[HSE06] cristobalite-like germanium diselenide (#122), B substituting for Ge: distance from the B atom to its nearest neighbour, Se (charge +1) = 1.92 Å, displacement of the B atom from the lattice site (charge +1) = 0.66 Å, distance from the B atom to its nearest neighbour, Se (charge -1) = 2.05 Å, displacement of the B atom from the lattice site (charge -1) = 0.01 Å
[DD-RSH-CAM] α-arsenic triselenide, B interstitial defect: distance from the B atom to its nearest neighbour, Se (charge +3) = 1.93 Å, distance from the B atom to its nearest neighbour, Se (charge +1) = 2.04 Å, distance from the B atom to its nearest neighbour, Se (charge 0) = 2.04 Å, distance from the B atom to its nearest neighbour, Se (charge -1) = 2.03 Å